Formula  Symmetry  Theory  Lowest optical phonon at the zone centre (negative if imaginary) [cm⁻¹]  Mean electronic relative permittivity  Long-wavelength refractive index (mean over directions)
PbTaAsO6  P312  GGA-PBE  44.47  4.917  2.217